GdIn₃₁O₄₈ (space group R3̄)
functional: r2SCAN
remark: the magnetic order is undecided
largest atomic magnetic moment: 6.85 μ_B
magnetic polarization J: 0.08 T
energy of the lowest non-ferromagnetic order relative to the ferromagnetic state: 0.0 meV per magnetic atom

V3Ni9Cu2 (space group Cmmm)
functional: r2SCAN
remark: the magnetic order is undecided
largest atomic magnetic moment: 0.49 μ_B
magnetic polarization J: 0.00 T
absolute spin polarisation at the Fermi level: 0.00 %
energy of the lowest non-ferromagnetic order relative to the ferromagnetic state: -3.9 meV per magnetic atom

GdPaSn₂V₈O₂₈ (space group P1̄)
functional: r2SCAN
remark: the magnetic order is undecided
largest atomic magnetic moment: 6.85 μ_B
magnetic polarization J: 0.12 T
energy of the lowest non-ferromagnetic order relative to the ferromagnetic state: 0.0 meV per magnetic atom

TiAgAu (space group Pnma)
functional: r2SCAN
largest atomic magnetic moment: 0.76 μ_B
magnetic polarization J: 0.00 T
absolute spin polarisation at the Fermi level: 0.00 %
energy of the lowest non-ferromagnetic order relative to the ferromagnetic state: -23 meV per magnetic atom

SrLaMnAlO₆ (space group F4̄3m)
functional: r2SCAN+rVV10
largest atomic magnetic moment: 2.42 μ_B
magnetic polarization J: 0.00 T
energy of the lowest non-ferromagnetic order relative to the ferromagnetic state: -17 meV per magnetic atom

LiRh₂O₄ (space group P2/m)
functional: r2SCAN
largest atomic magnetic moment: 0.20 μ_B
magnetic polarization J: 0.00 T
absolute spin polarisation at the Fermi level: 0.00 %
energy of the lowest non-ferromagnetic order relative to the ferromagnetic state: -6 meV per magnetic atom

TlFe(BO₃)(NO₃) (space group R3)
functional: r2SCAN+U+rVV10
largest atomic magnetic moment: 3.86 μ_B
magnetic polarization J: 0.00 T
energy of the lowest non-ferromagnetic order relative to the ferromagnetic state: -12 meV per magnetic atom

HgNb₆S₁₄ (space group P1)
functional: r2SCAN+rVV10
remark: the magnetic order is undecided
largest atomic magnetic moment: 0.07 μ_B
magnetic polarization J: 0.00 T
energy of the lowest non-ferromagnetic order relative to the ferromagnetic state: 0.0 meV per magnetic atom